DFT results

hexagonal AsB2N (P-6m2, #187); r2SCAN meta-GGA (remark: doubtful: it includes the strain energy of another functional's geometry); formation energy from the elements 0.63 eV per atom